Calculated properties

Formula & Symmetry & Functional & Cell volume per atom [Å³/atom] \\
\hline
Cs$_3$Cl$_2$Br & Immm & PBE & 46.4 \\
Cd$_2$LiGe & F$\bar{4}$3m & PBEsol & 18.9 \\